Ti5NiBSi2 (space group Amm2), +1% biaxial strain in the (001) plane
functional: LDA
electronic DOS in a window of about ±0.2 eV centered on the Fermi energy: 0.952 states/eV per atom

ordered Hf0.5Ti0.5Ge (space group Pmma)
functional: LDA
electronic DOS in a window of about ±0.2 eV centered on the Fermi energy: 0.487 states/eV per atom

InIr (space group Pm-3m), biaxially strained by +1% in the (001) plane
functional: AM05
electronic DOS in a window of about ±0.2 eV centered on the Fermi energy: 0.539 states/eV per atom
average band velocity magnitude at EF: 3.507 10⁵ m/s
E(ε) − E(0): -1.647 meV per atom
average in-plane stress (tensile positive): -0.267 GPa

WReSe4 (space group P-6m2)
functional: r²SCAN
electronic DOS in a window of about ±0.2 eV centered on the Fermi energy: 0.366 states/eV per atom
spin polarisation near the Fermi level: 75.40 %
highest spin magnetic moment among all atomic sites: 0.897 Bohr magnetons

TiSSe (space group P-6m2)
functional: GFN1-xTB (tight binding)
remark: doubtful: it relaxed to a cell whose proportions differ from the given one's by over 8%
electronic DOS in a window of about ±0.2 eV centered on the Fermi energy: 0.587 states/eV per atom

GaCu3Ni3Ta (space group Pmmm)
functional: revTPSS
electronic DOS in a window of about ±0.2 eV centered on the Fermi energy: 0.925 states/eV per atom

AuMg3 (space group P6_3/mmc), biaxially strained by +0.8% in the (0001) plane
functional: optB88-vdW
electronic DOS in a window of about ±0.2 eV centered on the Fermi energy: 0.271 states/eV per atom
E(ε) − E(0): 1.118 meV per atom
average in-plane stress (tensile positive): 1.128 GPa

CoNiGeSi (space group P21/m), -3% biaxial strain in the (001) plane
functional: GGA-PBEsol
remark: doubtful: the average over energy may be far from the value at the Fermi level itself, and can even change the other way
electronic DOS in a window of about ±0.2 eV centered on the Fermi energy: 0.369 states/eV per atom

Hf2ZrTiN4 (space group Cm)
functional: rSCAN
electronic DOS in a window of about ±0.2 eV centered on the Fermi energy: 0.356 states/eV per atom

TaCo (space group Pm-3m)
functional: GGA-PBE
remark: not the ground state
electronic DOS in a window of about ±0.2 eV centered on the Fermi energy: 0.662 states/eV per atom
average band velocity magnitude at EF: 3.156 10⁵ m/s
spin polarisation near the Fermi level: 22.45 %
polycrystalline shear modulus in the Voigt-Reuss-Hill approximation: 76.63 GPa
Young's modulus (Voigt–Reuss–Hill average): 205.2 GPa
C11: 305.9 GPa

NbHf2N3 (space group P-3m1), +3% strain applied along the [0001] axis
functional: GGA-PBEsol
electronic DOS in a window of about ±0.2 eV centered on the Fermi energy: 0.327 states/eV per atom
σ_uniaxial (tensile > 0): 9.683 GPa

WRuCN (space group Pmm2)
functional: MS2
electronic DOS in a window of about ±0.2 eV centered on the Fermi energy: 0.633 states/eV per atom
average band velocity magnitude at EF: 3.137 10⁵ m/s

Mo3Fe5 (space group Im-3m)
functional: PW91
electronic DOS in a window of about ±0.2 eV centered on the Fermi energy: 1.122 states/eV per atom
spin polarisation near the Fermi level: 40.91 %
highest spin magnetic moment among all atomic sites: 2.413 Bohr magnetons

CuO (cupric oxide) (space group P4_2/mmc), biaxially strained by +1.5% in the (100) plane
functional: TPSS
electronic DOS in a window of about ±0.2 eV centered on the Fermi energy: 0.550 states/eV per atom
average band velocity magnitude at EF: 3.025 10⁵ m/s

InSb (indium antimonide) (space group R-3m), in the unit cell of AlSb
functional: GGA-PBEsol
electronic DOS in a window of about ±0.2 eV centered on the Fermi energy: 0.489 states/eV per atom
average band velocity magnitude at EF: 14.17 10⁵ m/s

tetragonal CsO2 (space group I4/mmm), -1.2% biaxial strain in the (001) plane
functional: LDA
electronic DOS in a window of about ±0.2 eV centered on the Fermi energy: 2.020 states/eV per atom
average band velocity magnitude at EF: 1.079 10⁵ m/s
E(ε) − E(0): 1.635 meV per atom
average in-plane stress (tensile positive): -1.069 GPa

BaZn (space group Pm-3m)
functional: r²SCAN
electronic DOS in a window of about ±0.2 eV centered on the Fermi energy: 0.732 states/eV per atom
average band velocity magnitude at EF: 6.413 10⁵ m/s

Ta6CN2 (space group P312), +2.4% strain applied along the [0001] axis
functional: LDA
electronic DOS in a window of about ±0.2 eV centered on the Fermi energy: 0.297 states/eV per atom
E(ε) − E(0): 9.167 meV per atom
σ_uniaxial (tensile > 0): 9.306 GPa

TiTaO4 (space group P-4m2), on the lattice of ScTaO4
functional: rSCAN
electronic DOS in a window of about ±0.2 eV centered on the Fermi energy: 0.415 states/eV per atom
spin polarisation near the Fermi level: 80.09 %
highest spin magnetic moment among all atomic sites: 0.762 Bohr magnetons

ordered ReS1.5Te0.5 (space group P3m1)
functional: GGA-PBE
electronic DOS in a window of about ±0.2 eV centered on the Fermi energy: 0.667 states/eV per atom
spin polarisation near the Fermi level: 22.25 %
highest spin magnetic moment among all atomic sites: 0.503 Bohr magnetons

CsAsTe2 (space group P4/mbm)
functional: GGA-PBEsol
electronic DOS in a window of about ±0.2 eV centered on the Fermi energy: 0.703 states/eV per atom

Mo2WNbTa2 (space group Cmm2), (100) plane strained biaxially by +1%, remaining dimensions unchanged
functional: GGA-PBEsol
electronic DOS in a window of about ±0.2 eV centered on the Fermi energy: 0.684 states/eV per atom
E(ε) − E(0): 5.663 meV per atom
average in-plane stress (tensile positive): 5.409 GPa

TaRu2Al (space group P4/mmm), +3.6% shear strain between [100] and [001]
functional: GGA-PBEsol
electronic DOS in a window of about ±0.2 eV centered on the Fermi energy: 0.245 states/eV per atom
average band velocity magnitude at EF: 4.455 10⁵ m/s

InCuAg2 (space group I-4m2)
functional: AM05
electronic DOS in a window of about ±0.2 eV centered on the Fermi energy: 0.274 states/eV per atom
average band velocity magnitude at EF: 13.13 10⁵ m/s

VNb2TaN4 (space group R3m)
functional: LDA
electronic DOS in a window of about ±0.2 eV centered on the Fermi energy: 0.605 states/eV per atom

NbGaCS (space group R3m)
functional: optB88-vdW
electronic DOS in a window of about ±0.2 eV centered on the Fermi energy: 0.196 states/eV per atom
average band velocity magnitude at EF: 3.842 10⁵ m/s

NiRuVSi (space group I-4m2), pressurized to 16 GPa
functional: GGA-PBE
electronic DOS in a window of about ±0.2 eV centered on the Fermi energy: 0.914 states/eV per atom
average band velocity magnitude at EF: 2.182 10⁵ m/s
spin polarisation near the Fermi level: -16.63 %
highest spin magnetic moment among all atomic sites: 0.666 Bohr magnetons

ReWO6, 2D sheet
functional: GGA-PBEsol
remark: doubtful
electronic DOS in a window of about ±0.2 eV centered on the Fermi energy: 0.235 states/eV per atom

InAlO3 (space group Pm-3m)
functional: LDA
electronic DOS in a window of about ±0.2 eV centered on the Fermi energy: 0.256 states/eV per atom
polycrystalline shear modulus in the Voigt-Reuss-Hill approximation: 94.73 GPa
Young's modulus (Voigt–Reuss–Hill average): 246.8 GPa
C11: 318.0 GPa
C12: 153.2 GPa
C44: 104.0 GPa

VZrHfSe6 (space group P3m1)
functional: r²SCAN
electronic DOS in a window of about ±0.2 eV centered on the Fermi energy: 0.314 states/eV per atom
spin polarisation near the Fermi level: 1.44 %
highest spin magnetic moment among all atomic sites: 1.977 Bohr magnetons

WZrSi4 (space group C2/m), in the unit cell of NbWSi4
functional: LDA
electronic DOS in a window of about ±0.2 eV centered on the Fermi energy: 0.312 states/eV per atom

beta-CdAu
functional: GGA-PBEsol
electronic DOS in a window of about ±0.2 eV centered on the Fermi energy: 0.241 states/eV per atom
average band velocity magnitude at EF: 15.14 10⁵ m/s